Calculated properties

Crystal & Case & Functional & Al-Cl distance at the transition state (a bond that the reaction forms) [Å] & Chlorine–hydrogen separation in the transition state for the bond that breaks [Å] \\
\hline
Al₂O₃(11̄02) (α phase, clean surface) & etch step *AlCl2 + HCl(g) → *AlCl2-Cl + H (on 1 Cl) (HCl splitting its H-Cl bond; once the site has reacted with 2 HCl), 1.22 nm² cell & r²SCAN+rVV10 & 2.81 & 1.43 \\